First-principles data

Q: What does DFT (r2SCAN) give for Cd3(SeO3)2(SeO4) (P21)?
A: The elastic constant (C11) is 62.2 GPa, the elastic constant (C12) is 25.2 GPa, the elastic constant (C13) is 39.5 GPa, the elastic constant (C22) is 104 GPa, the elastic constant (C23) is 53.2 GPa and the elastic constant (C33) is 96.5 GPa.